DFT results

With r2SCAN+rVV10, we obtain for chalcopyrite FeAgSe₂ a V/N of 23.6 Å^3/atom.

Calculations on Ru₃Zr₂Sb₂ (R3m, no. 160) with r2SCAN meta-GGA yield a V/N of 18.4 Å^3/atom.